Crystal & Symmetry & Case & Functional & Remark & Result & measured \\
\hline
cubic BaTiO3 & Pm-3m & +1% uniaxial strain along [110], other dimensions held & PW91+U & - & hole mass (harmonic mean over directions) 1.155 m_e; energy relative to the unstrained cell 0.997 meV/atom; uniaxial stress, positive in tension 3.004 GPa & - \\
silver tantalate & R-3c, No. 167 & +1.5% uniaxial strain parallel to [0001] & DFT-PBEsol & - & hole mass (harmonic mean over directions) 1.542 m_e; energy relative to the unstrained cell 1.269 meV/atom; uniaxial stress, positive in tension 2.437 GPa & - \\
O8Si3Sn & P2/m, No. 10 & -0.75% uniaxial strain parallel to [001] & vdW-DF & - & hole mass (harmonic mean over directions) 1.387 m_e & - \\
O4SiSn & P21/c, No. 14 & under uniaxial strain of +2% in the [100] direction, other dimensions fixed & TPSS & - & hole mass (harmonic mean over directions) 1.449 m_e; energy relative to the unstrained cell 4.102 meV/atom; uniaxial stress, positive in tension 7.036 GPa & - \\
zirconium silicate & P21212, No. 18 & in the GeSiO4 lattice & DFT-PBEsol & - & hole mass (harmonic mean over directions) 1.155 m_e & - \\
AlAsGa4P4 & Imm2, No. 44 & +1.6% (001) biaxial strain & DFT-PBEsol & - & hole mass (harmonic mean over directions) 0.202 m_e; energy relative to the unstrained cell 4.053 meV/atom; mean in-plane stress, positive in tension 2.014 GPa & - \\
10H-zinc sulfide & - & - & DFT-PBEsol & - & hole mass (harmonic mean over directions) 0.388 m_e & ZnS (phase not stated): hole mass = 0.58 m_e (300 K, zincblende and wurtzite not distinguished) \\
In3N7Sc4 & C2/m, No. 12 & - & DFT-PBEsol & - & hole mass (harmonic mean over directions) 0.467 m_e & - \\
KSrCO3F & P-6m2 & on the lattice of KCaCO3F & DFT-PBE & doubtful & hole mass (harmonic mean over directions) 1.746 m_e & - \\
O8Ti3Zr & Cm, No. 8 & +2.4% (100) biaxial strain & DFT-PBE & doubtful & hole mass (harmonic mean over directions) 5.695 m_e & - \\
Mo3S3Se5W & P3m1, No. 156 & - & PBE+D3(BJ) & - & hole mass (harmonic mean over directions) 1.058 m_e & - \\
Ge2MgO5 & P-1, No. 2 & - & DFT-r2SCAN & doubtful & hole mass (harmonic mean over directions) 2.918 m_e & - \\
Al2BiLaO6 & I-42m, No. 121 & - & DFT-PBE & doubtful & hole mass (harmonic mean over directions) 1.380 m_e & - \\
NaMgVO4 & Cmcm & - & DFT-PBEsol & - & hole mass (harmonic mean over directions) 2.616 m_e & - \\
MoSe6Te2W3 & Pmm2, No. 25 & strained +3.6% in shear between [010] and [001] & optB88-vdW & - & hole mass (harmonic mean over directions) 1.003 m_e & - \\
Se5Te3W4 & P3m1, No. 156 & - & PBE+D3(BJ) & - & hole mass (harmonic mean over directions) 1.140 m_e & - \\
BiLi4Nb2O12Ta & R3, No. 146 & - & optB88-vdW & - & hole mass (harmonic mean over directions) 2.590 m_e & - \\
InO3Sc & C2/m, No. 12 & - & DFT-PBE & - & hole mass (harmonic mean over directions) 2.674 m_e & - \\
Al4P3As & Amm2 & - & r2SCAN+D4 & - & hole mass (harmonic mean over directions) 0.330 m_e; shear modulus (Hill average) 50.04 GPa; Young's modulus (Hill average) 126.3 GPa; Poisson's ratio (Hill average) 0.262; Vickers hardness (empirical estimate) 7.556 GPa & - \\
BiGaIn2O6 & R3, No. 146 & - & DFT-PBE & - & hole mass (harmonic mean over directions) 2.149 m_e; shear modulus (Hill average) 50.41 GPa; Young's modulus (Hill average) 134.1 GPa; elastic constant C11 234.0 GPa; elastic constant C12 127.4 GPa & - \\
Al7P4As2Sb & Cm & - & DFT-PBEsol & - & hole mass (harmonic mean over directions) 0.348 m_e & - \\
MgO8Sc4Zn & F-43m, No. 216 & +2.4% uniaxial strain parallel to [001] & DFT-PBEsol & - & hole mass (harmonic mean over directions) 1.126 m_e; energy relative to the unstrained cell 3.197 meV/atom; uniaxial stress, positive in tension 3.856 GPa & - \\
Ga3InS4 & P3m1, No. 156 & - & r2SCAN+rVV10 & - & hole mass (harmonic mean over directions) 0.451 m_e & - \\
CPH6F & - & sheet & PBE+D3 & - & hole mass (harmonic mean over directions) 2.976 m_e & - \\